First-principles data

In3SbTe2 (space group Immm) by GGA-PBEsol -> density of states within about 0.2 eV of the Fermi level 0.297 states/eV per atom
tetragonal MoTi7 (space group P4/mmm) by GGA-PBEsol -> density of states within about 0.2 eV of the Fermi level 1.867 states/eV per atom